{"formula": "BiAl2S4", "sg": "P4/nnc, #126", "xc": "r²SCAN", "bulk modulus [GPa]": 25}
{"formula": "Hf2Zr2O", "sg": "P4/mmm, #123", "xc": "r²SCAN", "energy of formation [eV per atom]": -1.17}